With DFT (PBE), we obtain for Ge2 Si2 Ti3 V1 (space group Pmmm) a ΔE$_f$ of -0.40 eV per atom.